{"compound": "double perovskite NiSr2TeO6", "space_group": "C2/m, monoclinic", "method": "r2SCAN+U", "O 2p orbital occupancy per atom": 5.2, "mean energy of the filled oxygen 2p states measured from the valence band edge [eV]": -2.10}